1. Hf<sub>2</sub>CrNi<sub>9</sub> (P4/mmm): DFT-r2SCAN DOS at the Fermi level 0.63 per eV per atom
2. FeCu5 (C2/m): DFT-r2SCAN DOS at the Fermi level 0.48 per eV per atom
3. NbAuGa (P21/m): DFT-r2SCAN DOS at the Fermi level 0.35 per eV per atom
4. W<sub>2</sub>Mn<sub>2</sub>Fe<sub>2</sub>GaAl (P-4m2): DFT-r2SCAN DOS at the Fermi level 0.29 per eV per atom